Simulation summary

Crystal & Space group & Case & Theory & Remark & Mean lattice thermal conductivity at 600 K by the Boltzmann equation in r2SCAN+U, with one element's mass changed [W/(m K)] & Lattice thermal conductivity in its best direction at 600 K by the Boltzmann equation in r2SCAN+U, with one element's mass changed [W/(m K)] & Lattice thermal conductivity in its worst direction at 600 K by the Boltzmann equation in r2SCAN+U, with one element's mass changed [W/(m K)] & Ratio of the best direction's lattice thermal conductivity to the worst's at 600 K by the Boltzmann equation in r2SCAN+U, with one element's mass changed & Mean lattice thermal conductivity with one isotope of each element at 600 K by the Boltzmann equation in r2SCAN+U, with one element's mass changed [W/(m K)] & Lattice thermal conductivity along a at 600 K by the Boltzmann equation in r2SCAN+U, with one element's mass changed [W/(m K)] \\
\hline
O7Ra2U2 & Imma & temperature: 600, mass of: Ra, mass: 137.3 & Boltzmann equation in r2SCAN+U, with Ra's mass set to 137.3 & without scattering by spins & 1.32 & 1.36 & 1.27 & 1.07 & 1.32 & 1.27 \\